[r2SCAN+rVV10] I-42d ZnSnAs2(110) on I-42d CdGeAs2(110) (remark: not checked against measurements): VBO (ZnSnAs2 relative to CdGeAs2) = 0.07 eV, CBO (ZnSnAs2 relative to CdGeAs2) = 0.23 eV
[r2SCAN with HSE06 band edges] CdSe (10-10)–ScAg interface (remark: this method failed its lab check): n-type Schottky barrier height = -0.26 eV, p-type Schottky barrier height = 1.68 eV
[r2SCAN with hybrid band edges] 4H-SiC covered by amorphous Ga0.8Nb0.2O1.7 (remark: a learned potential made the glass): ΔE_v (barrier for holes) = 2.632 eV
[HSE06 with r2SCAN's spin-orbit shift] MoSe2/PtSe2 heterobilayer: computed band gap E_g of PtSe2 = 1.741 eV, computed band gap E_g of MoSe2 = 1.795 eV
[HSE06 with r2SCAN's spin-orbit shift] HfNI/ZrNBr heterobilayer: computed band gap E_g of ZrNBr = 2.579 eV, computed band gap E_g of HfNI = 1.367 eV
[r2SCAN+rVV10] CdP2 (100) (Pna21)/GeF2 (100) (P212121) junction: work of separation per unit area = 0.49 J m⁻², d_min (film–substrate) = 2.26 Å, dipole potential step across the interface = -0.36 eV
[r²SCAN] Ge (110)–RhO2 interface: interfacial energy per unit area (γ_int) = -2.88 J m⁻²
[r2SCAN+rVV10] P-6m2 InSe(0001) on Pm-3m BaZrO3(100): work of separation per unit area = 0.35 J m⁻², d_min (film–substrate) = 3.22 Å, dipole potential step across the interface = -0.10 eV
[r2SCAN+rVV10 with HSE06 band edges] Zr3AlN (021) (Cmcm)/HfS3 (001) (P21/m) (remark: this method failed a lab check: a barrier's change between two metals on one substrate): n-type Schottky barrier height = 0.01 eV, p-type Schottky barrier height = 1.93 eV
[dielectric-dependent PBE0] amorphous Sr0.7Dy0.3O1.15 on 4H-SiC (remark: a learned potential made the glass; 4f levels left out): computed band gap of the dielectric = 4.455 eV
[r2SCAN with hybrid band edges] GaN covered by amorphous Hf0.7La0.3O1.59N0.18 (remark: a learned potential made the glass): ΔE_v (barrier for holes) = 0.204 eV
[r²SCAN] P in place of Ge or Si at the interface of Ge on Si(001), 1.69×10¹⁴ per cm²: E(Si site, interior of Si) − E(main interface site) = -0.04 eV, energy at the substitutional site in the sixth Si atomic layer relative to the main interface site = -0.03 eV, energy at the substitutional site in the third Si atomic layer relative to the main interface site = 0.00 eV, E(Si site, 2nd atomic layer of Si) − E(main interface site) = 0.05 eV, total energy with the impurity replacing Si in the first atomic layer of Si minus that with it at the main interface site = 0.13 eV, total energy with the impurity replacing Ge in the first atomic layer of Ge minus that with it at the main interface site = 0.16 eV
[r2SCAN+rVV10] LaZn (100) (Pm-3m)/In2Se3 (10-10) (P61) junction: d_min (film–substrate) = 2.73 Å
[r²SCAN] ZnO (10-10)–Zr3Cu4Si2 interface: interfacial energy per unit area (γ_int) = -3.86 J m⁻²
[r²SCAN] GaN covered by amorphous Y0.8Sc0.2O1.09N0.27 (remark: a learned potential made the glass): gate dielectric density = 4.722 g/cm3, optical dielectric constant of the insulator = 4.418
[r²SCAN] Si (001)–HfSi2 interface, with segregated Cl: interfacial energy per unit area (γ_int) = 0.81 J m⁻²
[r2SCAN+rVV10] CoAl (110)/MgF2 (100) interface (remark: this method failed a lab check: a work of adhesion's change between two substrates): interface separation energy = 0.34 J m⁻², min(W_sep, 2γ_metal) = 0.34 J m⁻², contact angle θ = 151 deg
[r2SCAN+rVV10] Pca21 ZrO2(110) on Fm-3m Pd(111) (remark: an idealized interface; this method failed its lab check): clamped-ion inverse interface capacitance = -0.2 m²/F, excess equivalent oxide thickness Δt_eq at fixed ionic positions = -0.1 Å
[r2SCAN+rVV10] BaF2 (111) (Fm-3m)/Ti (0001) (P63/mmc) junction (remark: this method missed its lab check): film-normal component of the film material's bulk static dielectric tensor = 7.33, bulk-crystal electronic permittivity of the film material in the film's out-of-plane direction = 2.30
[r2SCAN+rVV10 with dielectric-dependent hybrid r2SCAN band edges] Ge (110) (Fd-3m)/Si (110) (Fd-3m) heterointerface, fit 3: VBO (Ge relative to Si) = 0.84 eV; vs experiment: the interface of Ge with Si: valence band offset = 0.78 eV (Ge's edge is the higher, unstrained, derived from SiGe alloys assuming core levels as reference, spatially resolved EELS)
[r2SCAN with hybrid band edges] amorphous Ga0.9Zr0.1O1.55 on 4H-SiC (remark: a learned potential made the glass; this method failed a lab check: barrier for electrons): ΔE_c (Ga0.9Zr0.1O1.55 relative to 4H-SiC) = -0.711 eV
[r2SCAN with HSE06 band edges] IrGe on Si(111): n-type Schottky barrier height = 0.69 eV, p-type Schottky barrier height = 0.43 eV
[r2SCAN+rVV10] Hf5Te4 (110) (I4/m)/Ho (10-10) (P63/mmc) junction: work of separation per unit area = 1.84 J m⁻², d_min (film–substrate) = 3.01 Å, contact potential difference Φ(Hf5Te4) − Φ(Ho) = -0.07 eV
[HSE06 + spin-orbit coupling] interface of Ge with ZnSe, pseudomorphic on ZnSe(110): VBO (Ge relative to ZnSe) = 1.557 eV, computed band gap E_g of Ge = 0.713 eV, computed band gap E_g of ZnSe = 2.323 eV; vs experiment: the interface of Ge with ZnSe: valence band offset = 1.44 eV (Ge's edge is the higher, Ge overlayer on cleaved ZnSe, photoemission)